First-principles data

Formula  Symmetry  System  Method  Remark  Result
ZnCdHgSe3  P3m1  -  r²SCAN+SOC  -  calculated smallest direct gap 0.315 eV
tetragonal lanthanum yttrium copper antimonide (LaYCu2Sb4)  P4mm, tetragonal  -  revPBE  -  density of states within about 0.2 eV of the Fermi level 0.308 states/eV per atom
rhombohedral cobalt platinum nickel silicide (CoPt2NiSi2)  R3m, rhombohedral  -  SevenNet-0 (machine-learned potential)  doubtful: it relaxed to a cell whose proportions differ from the given one's by over 8%  volume 13.9 Å³ per atom
cubic zirconium germanide (ZrGe)  Fm-3m, cubic  -  DFT (PBEsol)  -  density of states within about 0.2 eV of the Fermi level 0.248 states/eV per atom; mean Fermi velocity 4.717 10⁵ m/s; shear modulus (Hill average) 52.71 GPa; Young's modulus (Hill average) 138.6 GPa; elastic constant C11 298.4 GPa; elastic constant C12 37.33 GPa
trigonal hafnium zirconium titanium sulfide (HfZrTiS6)  P3m1, trigonal  -  DFT (PBE)  -  density of states within about 0.2 eV of the Fermi level 0.352 states/eV per atom
FeCuIr4Se8  F-43m  -0.5% uniaxial strain along [001]  DFT (PBE)  not the ground state  density 8.855 g/cm³; mean distance to the nearest neighbour 2.463 Å; shortest distance from Se to its first shell of neighbours 2.441 Å; longest distance from Se to its first shell of neighbours 2.523 Å; mean transverse strain 0.157 %
tetragonal EuCo9Sn2 intermetallic  I41/amd, tetragonal  -  PBE+U  -  largest spin moment on one atom 6.700 μB
tetragonal magnesium tin titanium oxide (Mg2SnTiO6)  P4/mmm, tetragonal  -  rigid-ion Morse (force field)  -  volume 11.9 Å³ per atom